Computed values

Compound; Space group; System; Functional; Mean radial displacement of the defect's first coordination shell (positive outward) [Å]; Largest host-atom relaxation distance [Å]
Cu2ZnSiSe4; I-42m; neutral Cu vacancy, 32-atom cell; r2SCAN; -0.106; 0.118